compound	symmetry	theory	result
CuMg14ZnO16	Pmmm	r2SCAN+U	nearest neighbours (Cu–O) 2.02 Å; nearest neighbours (Mg–O) 2.03 Å; nearest neighbours (Zn–O) 2.10 Å
BiMnBr5	C2/c, monoclinic	r2SCAN+U+rVV10	distance to the next valence band of its spin 0.17 eV
Ti2Co5SiB2	P4/mbm, tetragonal	DFT (r2SCAN)	field gradient Vzz (Ti) 3.36 ×10²¹ V/m²; field gradient's asymmetry (Ti) 0.10; quadrupole coupling size (Ti) 20.1 MHz; highest NQR line (Ti) 4.30 MHz; field gradient Vzz (Si) 2.18 ×10²¹ V/m²; field gradient's asymmetry (Si) 0.00
CsAuThTe3	Cmcm, orthorhombic	r2SCAN+rVV10	electron mass (along a) 0.53 m_e; electron mass (along c) 2.2 m_e; electron mass (along b) 5.1 m_e
VMoSi	P-62m, hexagonal	DFT (r2SCAN)	interband ε2 (0.5 eV) 74; interband ε2 (0.75 eV) 71; interband ε2 (1 eV) 51; interband ε2 (1.25 eV) 44; interband ε2 (1.5 eV) 41; interband ε2 (2 eV) 32
VNiIr6	Fmmm, orthorhombic	DFT (r2SCAN)	permittivity at 633 nm (ε1) -22; permittivity at 633 nm (ε2) 47
C12H24Ca2CoN6O24	P-1, triclinic	r2SCAN+U+rVV10	formation energy -0.94 eV per atom
Ti3CrPd12	P4/mmm, tetragonal	DFT (r2SCAN)	formation energy -0.54 eV per atom
Tl2Cu2S3	Pnma	DFT (r2SCAN)	electrons per atom (filled shells, Tl 6s) 1.6; band centre from the valence band top (filled shells, Tl 6s) -5.72 eV; electrons per atom (filled shells, Tl 6p) 1.2; electrons per atom (filled shells, Cu 3d) 9.7; band centre from the valence band top (filled shells, Cu 3d) -2.12 eV; electrons per atom (filled shells, S 3p) 4.7
MgNbIrZn	F-43m, cubic	DFT (r2SCAN)	electrons per atom (filled shells, Nb 4d) 4.9; band centre from the valence band top (filled shells, Nb 4d) -2.21 eV; electrons per atom (filled shells, Ir 5d) 8.1; band centre from the valence band top (filled shells, Ir 5d) -2.92 eV; electrons per atom (filled shells, Zn 3d) 10; band centre from the valence band top (filled shells, Zn 3d) -6.99 eV
SrPdF6	R-3, rhombohedral	DFT (r2SCAN)	elastic constant (C11) 30.2 GPa; elastic constant (C12) 9.0 GPa; elastic constant (C13) 15.5 GPa; elastic constant (C33) 41.6 GPa; elastic constant (C44) 21.2 GPa; elastic constant (C14) -7.3 GPa
Au6GaGe2	C2/m, monoclinic	DFT (r2SCAN)	states at the Fermi level per eV per atom of its element (Au 5d) 0.11; states at the Fermi level per eV per atom of its element (Ga 4s) 0.11; states at the Fermi level per eV per atom of its element (Ga 4p) 0.37; states at the Fermi level per eV per atom of its element (Ge 4s) 0.094; states at the Fermi level per eV per atom of its element (Ge 4p) 0.51
Na2PuF8	I4/mmm, tetragonal	DFT (r2SCAN)	magnetic moment 0.18 μB per atom
Rb2KAsF6	Fm-3m, cubic	DFT (r2SCAN)	volume 18.7 Å³ per atom
GdNpPO	Pmc21, orthorhombic	DFT (r2SCAN)	electrons per atom (filled shells, Gd 5d) 1.8; band centre from the valence band top (filled shells, Gd 5d) -3.10 eV; electrons per atom (filled shells, Gd 4f) 7.1; band centre from the valence band top (filled shells, Gd 4f) -5.52 eV; electrons per atom (filled shells, Np 6d) 1.9; band centre from the valence band top (filled shells, Np 6d) -3.51 eV
FeGeOSe	Pca21, orthorhombic	r2SCAN+rVV10	mean Bader charge (Fe) 1.22 e; mean Bader charge (Ge) 0.90 e; mean Bader charge (O) -1.31 e; mean Bader charge (Se) -0.82 e